Computed values

Compound; Symmetry; System; Functional; Result
Be2Pb2P3Sb; C2; -; optB88-vdW; mean density of states in a window of roughly ±0.2 eV centred on EF 0.062 states/eV per atom
Pd3Sn; I4/mmm; at the lattice parameters of Ni3Sn; optB88-vdW; "mean density of states in a window of roughly ±0.2 eV centred on EF 0.274 states/eV per atom; average Fermi velocity 9.410 10⁵ m/s"
WCo; Pmma; -; vdW-DF2; "mean density of states in a window of roughly ±0.2 eV centred on EF 0.993 states/eV per atom; average Fermi velocity 3.435 10⁵ m/s"
Heusler ScPt2In; -; -; PBEsol; "mean density of states in a window of roughly ±0.2 eV centred on EF 0.448 states/eV per atom; average Fermi velocity 7.412 10⁵ m/s"
MgPdNiIn; F-43m; -; HSEsol; "mean density of states in a window of roughly ±0.2 eV centred on EF 0.352 states/eV per atom; average Fermi velocity 9.894 10⁵ m/s"
Ba2IrO6; Fm-3m; -; r2SCAN; mean density of states in a window of roughly ±0.2 eV centred on EF 0.645 states/eV per atom
Mo2CrMn3; R-3m; -0.5% (0001) biaxial strain; HSE06; "mean density of states in a window of roughly ±0.2 eV centred on EF 0.871 states/eV per atom; strain energy 0.762 meV per atom; mean in-plane normal stress in the tension-positive convention -2.432 GPa"
ReSeTe; P3m1; -; v2-sregTM; "mean density of states in a window of roughly ±0.2 eV centred on EF 0.776 states/eV per atom; average Fermi velocity 3.430 10⁵ m/s"